At the PET-OMAD-S (machine-learned potential) level, AgCa₂Si in #225 shows a formation energy per atom of -0.4 eV/atom.